Al2 Ga1 In1 S6 (Cm), (010) surface, d_slab = 7.4 Å
functional: DFT-PBEsol
VBM depth below vacuum: 5.42 eV

Al1 Ga1 O3 (R-3), (0001) surface, d_slab = 4.5 Å
functional: HSE06@PBE
VBM depth below vacuum: 7.20 eV